Relaxed structures from a DFT study of interstitial Ru in GaAl3P4 (P-43m)

They can include metastable forms and reference structures, such as a clean host or a free molecule. Learned potentials proposed many of the starting structures, and made any amorphous part.

A periodic cell (Al18Ga6P24Ru, charge +2), relaxed in DD-RSH-CAM:
49
Lattice="-5.4726 -5.4726 5.4726 -5.4726 5.4726 5.4726 -5.4726 0 -10.9453" pbc="T T T"
P -6.829 -1.353 -9.536
P -6.85 1.391 -6.813
Al -8.346 -2.61 -5.566
Al -8.235 2.775 -5.468
Ga -10.923 5.45 -5.48
Ga -5.492 0.007 -5.445
P -9.501 -4.098 -4.094
P -12.316 -1.354 -4.07
P -6.857 -1.45 -4.088
P -9.582 1.389 -4.085
Al -10.951 -2.746 -2.737
Al -8.207 0.012 -2.75
Al -2.713 0.049 -2.731
Al -10.971 2.724 -2.706
Al -5.365 -2.61 -2.612
P -9.517 -1.423 -1.431
P -6.865 1.392 -1.381
P -4.038 -1.278 -1.29
P -12.368 1.388 -1.276
P -9.646 4.054 -1.299
Ga -10.852 -0.106 -0.109
Al -8.206 -2.752 -0.004
Ga -5.497 0.046 0.029
Al -8.231 2.73 0.02
P -9.592 -4.083 1.38
P -6.884 -1.354 1.359
P -12.34 -1.279 1.391
Ru -12.336 1.392 1.39
P -9.671 1.386 1.393
P -4.11 1.402 1.384
P -6.873 4.118 1.362
Al -5.513 -2.727 2.718
Al -2.736 0.043 2.734
Al -5.506 2.744 2.728
Al -10.947 -2.696 2.754
Al -8.258 -0.009 2.752
Al -13.789 -0.083 2.858
P -4.189 -1.281 4.043
P -12.296 1.377 4.03
P -6.823 -4.083 4.136
P -9.567 -1.386 4.118
P -6.893 1.392 4.086
P -4.122 4.086 4.095
Al -8.198 -2.729 5.5
Ga -10.919 -0.021 5.468
Ga -5.525 0.05 5.486
Al -8.193 2.748 5.512
P -9.583 1.384 6.858
Al -8.244 -0.009 8.239

A periodic cell (Al18Ga6P24Ru, charge +1, net moment 1 μB), relaxed in DD-RSH-CAM:
49
Lattice="-5.4726 -5.4726 5.4726 -5.4726 5.4726 5.4726 -5.4726 0 -10.9453" pbc="T T T"
P -6.859 -1.375 -9.527
P -6.882 1.387 -6.791
Al -8.369 -2.66 -5.512
Ga -5.503 -0.009 -5.446
Al -8.244 2.785 -5.445
P -9.635 -4.093 -4.079
P -6.861 -1.443 -4.085
P -9.587 1.396 -4.063
Al -2.726 0.042 -2.753
Al -11.018 -2.739 -2.727
Al -5.34 -2.663 -2.675
Al -13.724 0.009 -2.678
Al -8.204 -0.001 -2.746
Al -10.98 2.726 -2.679
P -9.548 -1.421 -1.429
P -6.832 1.386 -1.405
P -4.046 -1.303 -1.322
P -12.366 1.388 -1.269
P -9.62 4.061 -1.302
Ga -10.809 -0.061 -0.053
Al -8.199 -2.75 -0.029
Ga -5.484 0.033 0.012
Ga -0.044 -0.006 0.013
Al -8.165 2.741 0.003
P -6.854 -1.376 1.348
P -9.588 -4.082 1.358
P -12.339 -1.289 1.392
Ru -12.333 1.384 1.386
P -9.521 1.389 1.38
P -4.112 1.395 1.385
P -6.835 4.138 1.357
Al -10.936 -2.688 2.73
Al -5.501 -2.735 2.724
Al -8.186 -0.003 2.743
Al -2.749 0.032 2.748
Al -5.494 2.753 2.737
Al -13.818 -0.045 2.809
P -12.302 1.381 4.019
P -6.857 -4.08 4.111
P -9.549 -1.368 4.095
P -4.183 -1.302 4.071
P -6.859 1.394 4.112
P -4.144 4.106 4.123
Ga -10.919 0.001 5.437
Al -8.213 -2.722 5.493
Ga -5.51 0.043 5.511
Al -8.206 2.741 5.507
P -6.884 -1.334 6.879
P -9.583 1.376 6.855

A periodic cell (Al18Ga6P24Ru, net moment 2 μB), relaxed in DD-RSH-CAM:
49
Lattice="-5.4726 -5.4726 5.4726 -5.4726 5.4726 5.4726 -5.4726 0 -10.9453" pbc="T T T"
P -6.845 1.375 -6.85
Al -8.27 -2.677 -5.539
Ga -5.487 0.006 -5.459
Al -8.21 2.731 -5.473
P -9.566 -4.109 -4.106
P -6.847 -1.375 -4.097
P -9.584 1.375 -4.103
P -12.31 4.098 -4.103
Al -10.951 -2.756 -2.762
Al -8.194 0.015 -2.756
Al -5.408 -2.678 -2.675
Al -2.718 0.01 -2.748
Al -10.96 2.723 -2.733
Al -5.47 2.731 -2.738
P -9.529 -1.418 -1.425
P -12.333 1.37 -1.381
P -6.844 1.375 -1.368
P -4.065 -1.329 -1.333
P -9.61 4.061 -1.329
Ga -10.874 -0.089 -0.075
Al -8.192 -2.756 -0.001
Ga -16.408 -0.004 -0.006
Ga -5.485 0.014 0.018
Al -8.205 2.722 0.019
P -9.566 -4.101 1.372
P -12.328 -1.397 1.382
P -6.852 -1.375 1.373
Ru -12.317 1.367 1.371
P -9.567 1.37 1.385
P -4.101 1.383 1.374
P -6.836 4.099 1.368
Al -5.481 -2.744 2.721
Al -8.215 -0.002 2.74
Al -2.724 0.014 2.718
Al -5.478 2.735 2.74
Al -13.742 -0.07 2.796
P -6.839 -4.101 4.097
P -9.569 -1.383 4.097
P -4.136 -1.33 4.059
P -12.313 1.364 4.095
P -6.851 1.372 4.104
P -4.101 4.089 4.101
Al -8.206 -2.74 5.467
Ga -10.938 -0.007 5.46
Ga -5.492 0.008 5.483
Al -8.201 2.73 5.487
P -6.857 -1.376 6.847
P -9.574 1.365 6.843
Al -8.217 -0.005 8.216

A periodic cell (Al18Ga6P24Ru, charge -1, net moment 1 μB), relaxed in DD-RSH-CAM with forces of up to 0.10 eV/Å left:
49
Lattice="-5.4726 -5.4726 5.4726 -5.4726 5.4726 5.4726 -5.4726 0 -10.9453" pbc="T T T"
Al -8.208 0.006 -8.199
P -6.84 1.389 -6.853
P -9.57 -1.37 -6.84
Ga -10.946 -0.005 -5.468
Ga -5.446 0.026 -5.503
Al -8.196 2.739 -5.461
Al -8.216 -2.746 -5.444
P -9.685 -4.122 -4.221
P -12.309 -1.372 -4.086
P -6.831 -1.301 -4.129
P -9.583 1.386 -4.107
Al -2.756 0.01 -2.75
Ru -8.208 -2.857 -2.742
Al -10.906 -2.749 -2.739
Al -5.523 -2.75 -2.73
Al -13.666 0.009 -2.724
Al -8.208 0.023 -2.735
Al -10.938 2.742 -2.728
P -4.113 -1.372 -1.389
P -9.597 -1.298 -1.352
P -12.32 1.392 -1.362
P -6.837 1.388 -1.363
P -9.552 4.131 -1.4
Al -8.202 -2.743 -0.04
Ga -10.976 0.028 0.036
Ga -5.474 -0.006 -0.006
Al -8.226 2.742 -0.014
P -9.569 -4.077 1.359
P -6.854 -1.371 1.365
P -12.344 -1.345 1.4
P -9.583 1.397 1.384
P -4.092 1.365 1.363
P -6.861 4.066 1.398
Al -10.954 -2.731 2.726
Al -5.475 -2.729 2.735
Al -8.215 0.007 2.725
Al -13.679 0.097 2.736
Al -5.473 2.704 2.737
P -6.845 -4.114 4.084
P -9.542 -1.405 4.091
P -6.856 1.365 4.108
P -4.086 4.068 4.075
P -12.208 1.34 4.223
Ga -5.516 5.383 5.43
Al -8.178 -2.748 5.478
Ga -10.902 -0.094 5.518
Al -8.242 2.725 5.466
P -9.575 1.359 6.86
P -6.878 4.068 6.853

A periodic cell (Al18Ga6P24Ru, charge -2), relaxed in DD-RSH-CAM:
49
Lattice="-5.4726 -5.4726 5.4726 -5.4726 5.4726 5.4726 -5.4726 0 -10.9453" pbc="T T T"
Al -8.198 -0.001 -8.191
P -6.825 1.405 -6.877
P -9.57 -1.375 -6.831
Ga -10.937 0 -5.461
Ga -5.441 0.037 -5.52
Al -8.191 2.726 -5.462
Al -8.219 -2.724 -5.388
P -9.643 -4.165 -4.177
P -6.783 -1.301 -4.17
P -12.299 -1.377 -4.088
P -9.563 1.365 -4.09
Al -2.768 0.004 -2.761
Al -5.483 2.727 -2.751
Al -10.851 -2.723 -2.746
Ru -8.201 -2.743 -2.737
Al -5.571 -2.727 -2.728
Al -8.21 -0.077 -2.737
Al -13.654 0.003 -2.713
Al -10.937 2.728 -2.722
P -4.121 -1.377 -1.387
P -6.857 1.365 -1.383
P -9.553 4.117 -1.399
P -9.64 -1.298 -1.306
P -12.339 1.404 -1.345
Al -8.201 -2.721 -0.087
Ga -5.483 -0.001 -0.014
Al -8.231 2.728 -0.013
Ga -10.986 0.038 0.052
P -9.554 -4.068 1.343
P -12.345 -1.36 1.401
P -6.851 -1.375 1.358
P -9.595 1.406 1.404
P -4.091 1.36 1.366
P -6.858 4.067 1.39
Al -5.473 -2.726 2.735
Al -8.223 0 2.718
Al -13.683 0.082 2.735
Al -5.475 2.706 2.736
P -6.857 -4.113 4.071
P -9.552 -1.404 4.096
P -6.857 1.36 4.106
P -4.091 4.067 4.081
P -12.253 1.305 4.178
Ga -5.502 5.422 5.441
Al -8.181 -2.745 5.477
Ga -10.922 -0.051 5.502
Al -8.24 2.729 5.467
P -6.869 4.067 6.849
P -9.563 1.358 6.87

A periodic cell (Al18Ga6P24Ru, charge +4), relaxed in DD-RSH-CAM with forces of up to 0.10 eV/Å left:
49
Lattice="-5.4726 -5.4726 5.4726 -5.4726 5.4726 5.4726 -5.4726 0 -10.9453" pbc="T T T"
P -6.834 -1.358 -9.538
Al -8.199 0.037 -8.213
P -6.851 1.382 -6.818
Al -8.333 -2.581 -5.568
Ga -5.476 0.019 -5.45
Al -8.24 2.773 -5.482
Ga -10.924 5.445 -5.482
P -9.478 -4.087 -4.101
P -6.848 -1.438 -4.091
P -12.317 -1.348 -4.071
P -9.591 1.386 -4.086
Al -8.212 0.026 -2.752
Al -10.954 -2.735 -2.739
Al -2.707 0.07 -2.731
Al -10.98 2.72 -2.713
Al -5.39 -2.564 -2.587
P -9.489 -1.441 -1.439
P -6.863 1.392 -1.379
P -4.002 -1.256 -1.27
P -12.377 1.36 -1.259
P -9.66 4.04 -1.301
Ga -10.854 -0.135 -0.112
Al -8.2 -2.753 0.014
Ga -5.516 0.043 0.029
Al -8.238 2.743 0.023
P -9.591 -4.08 1.382
P -12.336 -1.296 1.379
P -6.882 -1.348 1.362
Ru -12.322 1.365 1.39
P -9.691 1.402 1.401
P -4.105 1.413 1.385
P -6.88 4.13 1.363
Al -5.513 -2.73 2.727
Al -5.524 2.74 2.717
Al -10.946 -2.691 2.767
Al -8.274 -0.014 2.75
Al -13.791 -0.1 2.856
P -4.202 -1.277 4.034
P -12.279 1.366 4.017
P -6.814 -4.08 4.149
P -9.564 -1.386 4.124
P -6.901 1.39 4.078
P -4.134 4.078 4.095
Al -8.185 -2.728 5.495
Ga -10.912 -0.039 5.477
Ga -5.521 0.058 5.475
Al -8.194 2.728 5.507
P -9.59 1.391 6.861
Al -8.254 -0.022 8.23

A periodic cell (Al18Ga6P24Ru, charge +3, net moment 1 μB), relaxed in DD-RSH-CAM with forces of up to 0.10 eV/Å left:
49
Lattice="-5.4726 -5.4726 5.4726 -5.4726 5.4726 5.4726 -5.4726 0 -10.9453" pbc="T T T"
P -6.831 -1.356 -9.53
P -6.849 1.391 -6.817
Al -8.361 -2.571 -5.56
Ga -5.478 0.026 -5.455
Al -8.248 2.771 -5.481
P -9.476 -4.099 -4.093
P -6.847 -1.438 -4.094
P -12.314 -1.345 -4.073
P -9.59 1.389 -4.089
Al -8.208 0.031 -2.755
Al -10.964 -2.739 -2.742
Al -2.705 0.058 -2.722
Al -10.97 2.729 -2.707
Al -5.374 -2.563 -2.589
P -9.493 -1.438 -1.455
P -6.87 1.392 -1.374
P -4.018 -1.269 -1.274
P -12.367 1.381 -1.252
P -9.651 4.047 -1.29
Ga -10.852 -0.159 -0.131
Al -8.206 -2.749 0.007
Ga -5.498 0.05 0.033
Al -8.232 2.737 0.027
P -9.588 -4.083 1.387
P -6.882 -1.353 1.354
P -12.331 -1.291 1.381
Ru -12.323 1.384 1.382
P -9.709 1.378 1.387
P -4.111 1.407 1.384
P -6.879 4.123 1.369
Al -5.516 -2.729 2.717
Al -8.263 -0.022 2.749
Al -2.736 0.05 2.726
Al -5.514 2.74 2.723
Al -10.939 -2.701 2.77
Al -13.788 -0.107 2.864
P -4.193 -1.273 4.025
P -12.288 1.379 4.016
P -6.814 -4.075 4.147
P -9.564 -1.388 4.123
P -6.902 1.39 4.073
P -4.131 4.084 4.093
Al -8.197 -2.729 5.507
Ga -10.91 -0.038 5.48
Ga -5.528 0.05 5.477
Al -8.185 2.738 5.514
Ga -5.462 5.434 5.463
P -9.583 1.387 6.859
Al -8.254 -0.02 8.239

A periodic cell (Al18Ga6P24Ru, charge +1, net moment 1 μB), relaxed in HSE06:
49
Lattice="-5.4726 -5.4726 5.4726 -5.4726 5.4726 5.4726 -5.4726 0 -10.9453" pbc="T T T"
P -6.836 -1.364 -9.547
P -6.841 1.385 -6.849
Al -8.294 -2.59 -5.519
Ga -5.479 0.05 -5.457
Al -8.235 2.717 -5.472
Ga -10.914 5.456 -5.463
P -9.508 -4.098 -4.101
P -12.322 -1.355 -4.075
P -6.852 -1.318 -4.094
P -9.623 1.389 -4.087
Al -10.934 -2.742 -2.75
Al -5.404 -2.589 -2.674
Al -13.712 -0.004 -2.694
Al -2.703 0.034 -2.725
Al -8.212 0.06 -2.741
Al -10.977 2.735 -2.684
Al -5.466 2.711 -2.716
P -9.528 -1.394 -1.423
P -4.057 -1.297 -1.31
P -12.359 1.38 -1.273
P -6.861 1.388 -1.334
P -9.63 4.083 -1.307
Al -8.193 -2.747 -0.029
Ga -10.892 -0.149 -0.048
Ga -5.49 0.028 0.033
Al -8.24 2.741 0.031
P -9.549 -4.089 1.371
P -12.333 -1.425 1.391
P -6.866 -1.367 1.362
Ru -12.324 1.388 1.378
P -9.65 1.382 1.393
P -4.111 1.393 1.38
P -6.853 4.12 1.363
Al -5.494 -2.731 2.729
Al -8.251 -0.007 2.741
Al -2.736 0.027 2.727
Al -5.492 2.747 2.734
Al -13.744 -0.114 2.797
P -12.294 1.377 4.016
P -6.814 -4.09 4.139
P -9.574 -1.39 4.106
P -4.167 -1.296 4.065
P -6.881 1.384 4.088
P -4.115 4.084 4.113
Ga -10.929 -0.012 5.445
Al -8.203 -2.729 5.493
Ga -5.524 0.033 5.484
Al -8.202 2.744 5.5
P -9.585 1.373 6.848

A periodic cell (Al18Ga6P24Ru, charge +1, net moment 1 μB), relaxed in DD-RSH-CAM:
49
Lattice="-5.4726 -5.4726 5.4726 -5.4726 5.4726 5.4726 -5.4726 0 -10.9453" pbc="T T T"
P -6.842 -1.371 -9.542
P -6.848 1.388 -6.856
Al -8.3 -2.59 -5.516
Ga -5.481 0.049 -5.46
Al -8.235 2.715 -5.472
Ga -10.924 5.457 -5.463
P -9.518 -4.095 -4.098
P -12.331 -1.355 -4.072
P -6.855 -1.32 -4.091
P -9.62 1.393 -4.081
Al -10.942 -2.74 -2.751
Al -5.403 -2.593 -2.677
Al -13.713 -0.001 -2.69
Al -2.705 0.034 -2.731
Al -8.213 0.058 -2.74
Al -10.98 2.732 -2.682
Al -5.465 2.718 -2.719
P -9.525 -1.401 -1.429
P -4.055 -1.299 -1.318
P -12.363 1.384 -1.271
P -6.863 1.394 -1.344
P -9.627 4.079 -1.312
Al -8.191 -2.748 -0.033
Ga -10.887 -0.146 -0.049
Ga -5.49 0.028 0.027
Al -8.238 2.74 0.028
P -9.549 -4.084 1.37
P -12.337 -1.423 1.39
P -6.868 -1.37 1.36
Ru -12.329 1.391 1.38
P -9.642 1.381 1.393
P -4.11 1.397 1.381
P -6.856 4.117 1.363
Al -5.498 -2.732 2.726
Al -8.248 -0.009 2.739
Al -2.74 0.027 2.725
Al -5.496 2.746 2.733
Al -13.748 -0.111 2.795
P -12.295 1.376 4.013
P -6.825 -4.086 4.132
P -9.569 -1.392 4.1
P -4.168 -1.301 4.059
P -6.885 1.387 4.086
P -4.116 4.079 4.111
Ga -10.927 -0.014 5.443
Al -8.207 -2.727 5.492
Ga -5.525 0.033 5.484
Al -8.203 2.745 5.495
P -9.581 1.377 6.848
